First-principles data

DFT (r2SCAN) gives Y3FeC4 [Immm, #71] an average volume per atom of 13.8 Å^3/atom.

r²SCAN+rVV10 gives PdGa2S4 [Cmmm] (no spin) a ρ_calc of 4.68 g/cm³, an atomisation energy per atom of 3.81 eV per atom and a DOS at the Fermi level of 0.061 per eV per atom.

r²SCAN+U+rVV10 predicts that FeO(OH)·H2O [P21/c] has an incompressibility of 100 GPa.

DFT (r2SCAN) gives Na2BaMgI6 [P21, #4] an incompressibility of 16 GPa.

DFT (r2SCAN) predicts that TiRu2 [Cmcm] has an average volume per atom of 14.2 Å^3/atom.

DFT (r2SCAN) predicts that LiThHfN3 [Pnma, #62] (spin-restricted) has a ρ_calc of 10.39 g/cm³ and an atomisation energy per atom of 6.31 eV per atom.

r²SCAN+U predicts that Mn3AlO6 [Ia-3] has a ρ_calc of 4.77 g/cm³ and a formation energy ΔE_cp relative to the most competing phases of -10 meV/atom.

DFT (r2SCAN) predicts that the (311) surface of Ti12Cr12C5 [F-43m] has a γ_surf of 2.20 J m-2.

DFT (r2SCAN) gives La2MgMn2P2N2 [I4/mmm, #139] an average volume per atom of 17.2 Å^3/atom.

DFT (r2SCAN) gives ZrW [Fd-3m, #227] an average volume per atom of 20.1 Å^3/atom.

r²SCAN+U gives CuCoScF7 [C2221, #20] a largest atomic magnetic moment of 2.64 μ_B, a magnetic polarization J of 0.00 T and an energy of the lowest non-ferromagnetic order relative to the ferromagnetic state of -8 meV per magnetic atom.

DFT (r2SCAN) predicts that Fe3NiP2 [Pmc21, #26] has a largest atomic magnetic moment of 2.16 μ_B, a magnetic polarization J of 0.77 T, an abs(P(E_F)) of 43 % and an energy of the lowest non-ferromagnetic order relative to the ferromagnetic state of 5 meV per magnetic atom.

DFT (r2SCAN) gives FeGaGe [Fddd, #70] a formation enthalpy of 0.03 eV per atom.

r²SCAN+rVV10 gives ZrNbFe4 [F-43m, #216] a calculated band gap of 0.00 eV.

r²SCAN+U predicts that CoPtGa2O6 [Pna21, #33] has an average volume per atom of 10.7 Å^3/atom.

r²SCAN+rVV10 gives Pd4S5 [C2/m, #12] a magnetic moment of 0.00 μ_B/atom.

hybrid DFT (HSE06) predicts that NiAlO2 [C2/m, #12] has a calculated band gap of 1.63 eV.

r²SCAN+rVV10 gives Y2VTe5 [R-3m, #166] a ρ_calc of 5.70 g/cm³, a formation energy ΔE_cp relative to the most competing phases of 166 meV/atom, an atomisation energy per atom of 4.36 eV per atom and a DOS at the Fermi level of 0.27 per eV per atom.

DFT (r2SCAN) gives InTa2N2 [P3m1] a formation enthalpy of -0.71 eV per atom.

DFT (r2SCAN) predicts that WRu3 [Pmm2, #25] has a ρ_calc of 14.36 g/cm³, an atomisation energy per atom of 6.73 eV per atom and a DOS at the Fermi level of 0.844 per eV per atom.

DFT (r2SCAN) predicts that a (111)-oriented surface of BaMn4N3 [P4/mmm, #123] (remark: perhaps lowered by a distortion) has a γ_surf of 0.52 J m-2.

r²SCAN+rVV10 predicts that Y2GaP3 [Imm2, #44] (remark: the magnetic order is undecided) has a largest atomic magnetic moment of 0.34 μ_B, a magnetic polarization J of 0.01 T and an abs(P(E_F)) of 5 %.

DD-r²SCANH gives AlN [Fm-3m] a DD-r2SCANH minimum direct gap minus fundamental gap of 1.10 eV.

DFT (r2SCAN) gives Ag2Mg2SiO5 [P21/m, #11] a calculated band gap of 1.42 eV.